LDA gives Ag4AsCl [R-3m] a computed bandgap of 0.00 eV.

PBE gives MoSi2Ta [R-3m] a density of 8.445 g cm⁻³, an average distance from each atom to its closest neighbor of 2.523 Å, an a-axis lattice constant of 3.616 Å, a cell length c of 17.35 Å and an average distance from the Mo site to its 6 nearest neighbors of 2.506 Å.